{"compound": "c-BN", "system": "element: B, hole: half", "method": "r2SCAN, with half a hole", "first-inflection energy of the B 1s absorption edge with half a core electron removed [eV]": 194.7, "half-core-hole (HCH) first-peak energy in B K-edge XAS [eV]": 197.8, "photoabsorption cross section σ at the first maximum of the boron K edge in the half-core-hole approximation [Mb]": 5.190, "energy of the strongest B K-edge peak with a half core hole [eV]": 197.8}